Computed values

compound, symmetry, method, ρ_calc [g/cc], average nearest-neighbour interatomic distance [Å], cell length a [Å], b lattice parameter [Å], c-axis length [Å], conventional unit-cell parameter β [degrees]
CsSc5S8, C2/m, DFT-r2SCAN, 3.142, 2.611, 19.17, 3.747, 9.330, 104.4